First-principles data

| Formula | Symmetry | System | Method | Remark | Result |
|---|---|---|---|---|---|
| Ti2WSiC4 | P3m1 | - | SOGGA | - | DOS near E_F (about ±0.2 eV) 0.332 states/eV per atom |
| CrBr2 (chromous bromide) | P4_2/mnm | (001)-oriented surface, slab thickness = 5.6 Å | PBEsol | doubtful | vacuum work function 5.0 eV |
| Ga5AlSb6 | Pmm2 | In substituting for Al, 1 in 4 | r2SCAN+SOC | doubtful: it includes the strain energy of another functional's geometry | substitution energy 0.1 eV |
| BiIn3Se6 | P21/m | Pb substituting for Bi, 1 in 4 | optB88-vdW | doubtful: it includes the strain energy of another functional's geometry | substitution energy 0.4 eV |
| D019 trititanium aluminide | - | Re_Al center, substitution level 1/6 | LDA | - | computed highest occupied to lowest unoccupied eigenvalue gap 0.000 eV |
| (001) Ag6Pt5 surface | C2/m | slab thickness = 13.3 Å | PBEsol | doubtful | vacuum work function 4.9 eV |
| (11-20) BiCuSr surface | P-6m2 | slab thickness = 13.6 Å | r2SCAN+rVV10+SOC | - | vacuum work function 3.4 eV |
| GaFe2Mn | Fm-3m | - | r2SCAN | not the ground state | DOS near E_F (about ±0.2 eV) 1.139 states/eV per atom; ⟨v_F⟩ 1.870 10⁵ m/s; spin polarization P close to the Fermi level -41.20 %; maximum local spin moment 2.316 μB |
| AlZr3C2 MAX phase | P6_3/mmc | - | r2SCAN+D3(BJ)-ATM | - | DOS near E_F (about ±0.4 eV) 0.275 states/eV per atom |
| Hg6Cd4Se4TeS5 | Pm | - | PET-OMat-S (machine-learned potential) | - | transverse wave speed c_T in a polycrystalline solid 1.522 km s⁻¹; elastic Debye temperature θ_D 165.5 K |
| CsBrF6 (cesium hexafluorobromate(V)) | R-3m | (11-20)-oriented surface, slab thickness = 11.5 Å | PBEsol+D3 | doubtful: it includes the strain energy of another functional's geometry | surface energy per unit area 0.2 J m⁻² |
| (100) WTa surface | P-1 | slab thickness = 10.5 Å | mBEEF | - | computed VBM–CBM gap 0.0 eV |
| (010) Ga3Co4Hf2 surface | C2/m | slab thickness = 6.4 Å | TASK | - | computed VBM–CBM gap 0.0 eV |
| (100) Ni4YSb2 surface | P4_2/mnm | slab thickness = 7.4 Å | HSE06 | - | DOS near E_F (about ±0.2 eV) 0.824 states/eV per atom |
| Sr2OsH6 | Fm-3m | neutral Sr vacancy, 72-atom cell | HSE06 | - | computed widest DOS gap near the Fermi level E_F 2.702 eV; computed highest occupied to lowest unoccupied eigenvalue gap 0.000 eV; total spin moment m_s of the cell 2 μB; maximum local spin moment 0.256 μB |
| (101) InPd2Pu2 surface | P4/mbm | slab thickness = 6.9 Å | PBEsol | not the ground state | vacuum work function 3.3 eV |
| (100) Ag2RhZr surface | I4/mmm | slab thickness = 5.7 Å | HSEsol | - | DOS near E_F (about ±0.2 eV) 0.432 states/eV per atom |
| ordered IrI0.5Br2.5 | P1 | - | r2SCAN+rVV10 | - | mean bond length at the Br site for 2-fold coordination 2.503 Å |
| NiRuHfSc | F-43m | Co_Ru center, substitution level 1/8 | r2SCAN | - | length of lattice vector a 6.361 Å; ⟨d⟩ from the doped site to its 8 NNs 2.726 Å; lattice volume change on a per-atom basis -0.621 % |
| (11-20) ZnCd2SSe2 surface | P3m1 | slab thickness = 10.3 Å | r2SCAN+D4 | - | VBM depth below vacuum 6.0 eV |
| NaGaGeO4 | I-4 | Sn substituting for Ga, 1 in 5 | PET-OMat-S (machine-learned potential) | - | substitution energy 2.1 eV |
| GaIn6P5As2 | Cm | Vac_In (q = 0) center (site 3 of 6), 42-atom supercell, elemental reference states | PBEsol | doubtful | energy of formation 2.8 eV |
| ceria (CeO2) | Fm-3m | C substituting for O, 1 in 32 | PBEsol | doubtful | maximum local spin moment 1.062 μB |
| (001) Ga5AuTi6 surface | Immm | slab thickness = 17.7 Å | PBEsol | - | DOS near E_F (about ±0.2 eV) 0.941 states/eV per atom |
| In4Al5GaAs8Bi2 | C2 | - | r2SCAN | - | mean bond length at the Al site for 4-fold coordination 2.552 Å; mean bond length at the Ga site for 4-fold coordination 2.600 Å |
| Ti2W3N5 | P-6m2 | neutral N vacancy (site 3 of 3), 40-atom cell, from the pure elements | HSE06 | doubtful: it includes the strain energy of another functional's geometry | energy of formation 0.9 eV |
| Na2ZnGeO4 | Pc | neutral Zn-on-Na antisite (site 1 of 2), 32-atom cell, from the pure elements | SevenNet-0 (machine-learned potential) | - | energy of formation 1.6 eV |
| Ba4SbBiO | I4mm | Te substituting for Sb, 1 in 5 | LDA | - | computed widest DOS gap near the Fermi level E_F 0.600 eV; computed highest occupied to lowest unoccupied eigenvalue gap 0.000 eV |
| CaNi2P2O8 | R-3 | neutral O vacancy (3-fold site), 52-atom cell, from the pure elements | HSE06 | doubtful: it includes the strain energy of another functional's geometry | energy of formation 4.3 eV |
| (100) Cu7Ag2 surface | C2/m | slab thickness = 10.4 Å | PBEsol | - | vacuum work function 4.6 eV |
| Ru4IrNiAl4 | P4mm | (110) surface, 4.1 Å film | HSE06 | - | vacuum work function 4.8 eV |
| Rh2FeTi3 | P4/mmm | - | HSE06 | doubtful: it includes the strain energy of another functional's geometry | E_f -0.6 eV/atom |